Simulation summary

## GeSi$_2$ (space group Imma, orthorhombic), -2% equibiaxial strain in (001)
PET-OMAD-S (machine-learned potential) results
energy relative to the unstrained cell: 7.090 meV/atom
mean in-plane stress, positive in tension: -2.805 GPa